DFT results

| formula | symmetry | case | theory | remark | result |
|---|---|---|---|---|---|
| amorphous In-Zn oxide (In:Zn = 1:1) | - | O atom (bonded to 3 In and 1 Zn; 3.19 Å from the defect) at an O vacancy holding two H (charge 0; as two H on metals; the missing O was bonded to 2 In and 1 Zn; nearest metals Zn at 1.9 Å, In at 2.0 Å, In at 2.1 Å, In at 3.1 Å and In at 3.4 Å) | LAK on r2SCAN geometries | such values missed their lab check; a learned potential made the glass; includes a lasting rearrangement of the glass | ¹⁷O quadrupole coupling constant (C_Q) 2.35 MHz |
| clean MgO(100) surface | - | C atom (bonded to 2 H, N and C; one of 4 alike) of intact adsorbed Zr(NEtMe)4, surface coverage 0.71 nm⁻² | r2SCAN+rVV10 | - | smallest bonded C–H distance 1.09 Å; longest C-H bond distance 1.10 Å; internuclear distance of the carbon-nitrogen bond 1.47 Å; length of the C–C bond 1.53 Å; height above the topmost non-hydrogen atom of the adsorbate-free surface 3.4 Å |
| beta-Ga2O3 | C2/m | In on Ga's site, in its lowest form at each charge | r2SCAN | not checked against measurements | V_rel (q = 0) 8.6 Å³; slope of the defect formation energy versus biaxial strain in the (001) plane (tensile positive) for charge state 0 -147 meV/%; strain derivative of the defect formation energy under uniaxial tension along [100], charge state 0 -30 meV/% |
| pair of neutral P and Sb atoms in vacuum | - | lowest-lying state found, measured from the free-atom dissociation limit | scalar-relativistic Hartree-Fock | not checked against measurements | two-body interaction energy at 2.2 Å separation -0.783 eV |
| the gas-phase reaction PH2(NH2) → PH + NH3 | - | - | transition-state theory on r2SCAN-D4//PBE0-D3(BJ) | not checked against measurements; the products need a change of spin | log10[k∞(200 °C)/s⁻¹] -12.2; log10[k∞(300 °C)/s⁻¹] -7.7; log10[k∞(400 °C)/s⁻¹] -4.5 |
| an isolated pair of neutral Na and Si atoms | - | lowest electronic state found, positive if the Si end is positive | scalar-relativistic r2SCAN | - | μ(R = 2.4 Å) -6.60 D |
| bare (110) face of molybdenum | - | reaction Mo(C6H6)2 → C12H11Mo* + H* (by C-H scission) at a full inhibitor layer of bis(dimethylamino)dimethylsilane (bound by SiMe2(NMe2)2 → SiC6H17N2* + ½ H2; 2.0 per nm²), 1.54 nm² surface unit cell, gas-phase pressure of 10 Pa | transition-state theory on r2SCAN+rVV10 | not checked against measurements; an unconfirmed saddle; the inhibitors move aside, over an unknown barrier; with estimated vibrations | Arrhenius activation energy at 250 °C, relative to the adsorbed state 1.56 eV; log10 of the prefactor of the reaction from the adsorbed state in s⁻¹ at 250 °C 11.8; lg(k/s⁻¹) for the reaction starting from the adsorbed state, 250 °C -3.3; log10 of the rate constant of the reverse reaction in s⁻¹ at 250 °C 6.3 |
| ZnInGaO4 | R3m | Y on In's site, ordered model, neutral, averaged over directions | HSE06 (partly with r2SCAN force constants) + T-matrix and Boltzmann transport | the same calculation in r2SCAN missed its lab check; the real, disordered material conducts heat much less well | defect density required to reduce the lattice thermal conductivity by 10% at 300 K 5e+20 cm^-3 |
| Mo native oxide, modeled as a-MoO₃ with 4.1 OH/nm² | - | reaction Hf(NMe2)4 → Hf(NMe2)3* + NMe2* (Hf(NMe2)4 = tetrakis(dimethylamido)hafnium) at a full inhibitor layer of aniline (bound by aniline + OH* → C6H6N* + H2O; 2.7 per nm²), 1.46 nm² surface unit cell, gas-phase pressure of 10 Pa | transition-state theory on r2SCAN+rVV10 | not checked against measurements; a structure isn't fully relaxed; from a constrained structure, not a true saddle; one patch of a glass that a learned potential made; with estimated vibrations | log10 of the prefactor of the reaction from the adsorbed state in s⁻¹ at 250 °C 11.2; lg(k/s⁻¹) for the reaction starting from the adsorbed state, 250 °C 8.3 |
| gas-phase DEA reaction SnH₂Br₂ + e⁻ → SnHBr₂ + H⁻ | - | - | r2SCAN-D4//ωB97X-D3(BJ) | not checked against measurements | thermochemical onset at 0 K 2.14 eV |
| Ir₂Si₂Y | I4/mmm | single-crystalline, (101) top surface, I ∥ [010], specularity parameter p = 0 at all surfaces | r2SCAN + a Boltzmann size-effect model | not checked against measurements; its bulk resistivity comes from a calculation that missed its lab check | square-wire resistivity at 295 K and 5 nm linewidth 74.7 μΩ-cm; square-wire resistivity at 295 K and 10 nm linewidth 50.0 μΩ-cm; square-wire resistivity at 295 K and 20 nm linewidth 37.1 μΩ-cm |
| pair of neutral K and Ti atoms in vacuum | - | lowest-lying state found, measured from the free-atom dissociation limit | scalar-relativistic CCSD(T) | not checked against measurements | two-body interaction energy at 0.7 Å separation 326.4 eV; two-body interaction energy at 0.8 Å separation 198.0 eV; two-body interaction energy at 0.9 Å separation 125.3 eV; two-body interaction energy at 1 Å separation 84.78 eV; two-body interaction energy at 1.1 Å separation 58.67 eV; two-body interaction energy at 1.2 Å separation 40.50 eV |
| La-doped wurtzite GaN with La on 16.7% of cation sites | - | Ga₄₀La₈N₄₈ SQS (one configuration), (0001) film strained biaxially by +1%, homogeneous +P to -P or reverse switching through the layered hexagonal structure | PBEsol | the same calculation in r2SCAN+rVV10 missed its lab check; real films switch at far lower fields | forward-switching intrinsic E_c, from the steepest gradient of the energy–polarization path 34.3 MV/cm; intrinsic coercive field from the maximum slope of the switching path, backward 35.2 MV/cm |
| Ag substituting for Co at the Σ11 (113)[1-10] symmetric tilt grain boundary in fluorite CoSi2 | - | substituting for Co 3.6 Å from the boundary plane, one solute atom per 0.94 nm² | r2SCAN | not checked against measurements | E_seg relative to a substitutional site in bulk CoSi₂ (negative if bound) -0.14 eV |
| Cu diffusion along the (10-13)[1-210] symmetric tilt grain boundary in hcp Ru | - | - | RPBE | the same calculation in r2SCAN missed its lab check | Q = E_f + E_m along [1-210] (E_f = 0 if no defect must form) 2.90 eV; Q = E_f + E_m along [30-3-2] (E_f = 0 if no defect must form) 4.56 eV; minimum activation energy over directions, referenced to bulk diffusion -1.53 eV; activation enthalpy of s·δ·D_gb relative to volume diffusion, lowest-energy direction -2.09 eV |
| zinc-blende indium phosphide | - | interstitial phosphorus, charge +2, spin 1/2, about C3v symmetry, nucleus: In with 4 P at 2.55 to 2.57 Å, 5.76 Å from the atom with the most spin | HSE06 | this charge is never the stable one | spin density integrated over the atom's Voronoi cell 0.011 electrons; s-projected spin magnetization within the atom's PAW sphere 0.002 electrons; integrated p spin density inside the atomic PAW sphere 0.010 electrons |